First-principles data

Formula; Space group; Method; Remark; Result
Ta3MoW2B6; C2; PET-OMat-S (machine-learned potential); -; volume 10.9 Å^3/atom
Ca4 Cl5 Sb1; Immm; GGA-PBEsol; doubtful; electron effective mass m* 0.42 m_0
ordered IrIn0.5Ga0.5; P4/mmm; HSE06; without LO-TO splitting; highest phonon wavenumber at q = 0 (without LO–TO splitting) 235 cm^-1
SrHfO3 (strontium hafnium oxide); C2/m; SCAN+rVV10; -; volume 14.8 Å^3/atom